Calculated properties

PET-OMat-S (machine-learned potential) predicts that trigonal Zn$_5$FeTe$_6$ (P3m1) has a Hill shear modulus of 18.33 GPa, an E$_{Hill}$ of 47.96 GPa, an elastic stiffness coefficient c$_{11}$ of 67.40 GPa, an elastic stiffness coefficient c$_{12}$ of 32.43 GPa, an elastic stiffness coefficient c$_{13}$ of 22.57 GPa and an elastic stiffness coefficient c$_{33}$ of 85.41 GPa.
r²SCAN predicts that tetragonal FeCuCa$_2$O$_4$ (P4/mmm) has a net magnetic moment μ of 0.5 μB/atom.
PW91 gives orthorhombic NbHf (Cmmm) a density of states within about 0.2 eV of the Fermi energy of 1.657 states/eV per atom and a Fermi velocity averaged over the Fermi surface of 4.107 10⁵ m/s.
PBE+U predicts that K2V4O9 (C2/m) has a net magnetic moment μ of 0.3 μB/atom.
PET-OMAD-S (machine-learned potential) gives YGa2AlN4 (Pm) a compression modulus of 156 GPa.
GGA-PBEsol gives a sheet of Bi3SbTe6 (+1.5% biaxial strain in its plane) an EA of 4.6 eV.
PBE+D4 gives a two-dimensional crystal of indium monoselenide an EA of 4.6 eV.
r²SCAN predicts that tetragonal NbZrPb$_2$O$_6$ (P4mm) (under biaxial strain of -1.2% in the (001) plane) has a volume of 14 Å^3/atom.
GLLB-SC predicts that Bi2Te2Se (R3m) (+1.6% uniaxial strain along [1-100]) has a conduction-band effective mass of 0.13 m0.
In the lab, BN (phase not stated) shows a formation enthalpy of -252 kJ/mol (298 K). rev-vdW-DF2 gives hexagonal boron nitride (P$\bar{6}$m2) a formation energy of 1.2 eV per atom.
GGA-PBEsol predicts that tetragonal Zn$_2$SSe (P$\bar{4}$m2) ((100)-plane biaxial strain: +3%, cell clamped out of plane) has a frequency of the lowest Γ-point optical mode (negative values denote imaginary frequencies) of 74.16 1/cm.
PBEsol+U gives rhombohedral AlCuAsCl (R3m) a harmonic average of the effective mass of holes over crystal directions of 0.294 m0.